Computed values

formula  space group  case  method  result
SnGe7  I-42m  -  DFT-LDA  N(E) within ~0.4 eV of E_F 0.435 states/eV per atom; maximum phonon frequency at Γ (simulation cell) 202.8 cm-1
WInO4  No. 14  ε_[100] = -3.6%, uniaxial  r2SCAN-L  N(E) within ~0.4 eV of E_F 0.412 states/eV per atom
InBiS2  No. 12  -  TM  N(E) within ~0.4 eV of E_F 0.139 states/eV per atom
BaMg3La2  No. 123  -  revTPSS  N(E) within ~0.4 eV of E_F 1.022 states/eV per atom
TaNb2Ag6In3  Cmmm  -  DFT (PBEsol)  N(E) within ~0.4 eV of E_F 0.565 states/eV per atom; Hill-averaged shear modulus G_H 31.03 GPa; Hill Young's modulus E_H 85.60 GPa; isotropic Poisson ratio (VRH) 0.379; speed of sound (longitudinal, polycrystalline) 3.908 km/s; polycrystalline transverse sound velocity 1.723 km/s
Ta2Mo3W  Cmmm  -  HSE06 hybrid DFT  N(E) within ~0.4 eV of E_F 0.427 states/eV per atom; maximum phonon frequency at Γ (simulation cell) 253.5 cm-1; mixing energy relative to Ta5W and Mo5W in the Cmmm structure -163.5 meV atom⁻¹
LaCr2Si2C  No. 123  -  LDA+SOC  N(E) within ~0.4 eV of E_F 0.774 states/eV per atom
Zr3Ti3MnCo2Pd3  No. 35  -  r2SCAN meta-GGA  N(E) within ~0.4 eV of E_F 0.794 states/eV per atom; maximum phonon frequency at Γ (simulation cell) 291.1 cm-1; mixing energy relative to ZrTiCoPd and ZrTiMnPd in the P4mm structure 2.47 meV atom⁻¹
Ag3Tl3TeSe5  No. 8  -  DFT (PBEsol)  N(E) within ~0.4 eV of E_F 0.556 states/eV per atom; Hill-averaged shear modulus G_H 21.40 GPa; Hill Young's modulus E_H 57.65 GPa; maximum phonon frequency at Γ (simulation cell) 157.2 cm-1; mixing energy relative to AgTlSe2 and AgTlTe2 in the R-3m structure 3.358 meV atom⁻¹; isotropic Poisson ratio (VRH) 0.347
NbMoAl10  No. 149  -  LDA+SOC  N(E) within ~0.4 eV of E_F 0.421 states/eV per atom
BaLaZnIn3  No. 156  -  r2SCAN+SOC  N(E) within ~0.4 eV of E_F 0.373 states/eV per atom
V2Ir3Al  No. 123  -  AM05  N(E) within ~0.4 eV of E_F 0.767 states/eV per atom
Pd2Ni4ZnCd5  No. 139  6 GPa  r2SCAN-L  N(E) within ~0.4 eV of E_F 0.407 states/eV per atom
La6Sb3Se2S  No. 12  ε_[010] = -1.5%, uniaxial  DFT (PBEsol)  N(E) within ~0.4 eV of E_F 0.450 states/eV per atom; E_strain 3.661 meV atom⁻¹; longitudinal stress in uniaxial tension (+) or compression (−) -2.686 GPa
YCuIn  No. 189  -  HISS  N(E) within ~0.4 eV of E_F 0.378 states/eV per atom
GePbSi2C3Sn  No. 8  -  DFT (PBEsol)  N(E) within ~0.4 eV of E_F 0.117 states/eV per atom; maximum phonon frequency at Γ (simulation cell) 731.9 cm-1; mixing energy relative to GeSi3C3Sn and GePb3C3Sn in the Cm structure 54.47 meV atom⁻¹